CsAg2I3 (Immm)
functional: M06-SX
calculated bandgap: 2.95 eV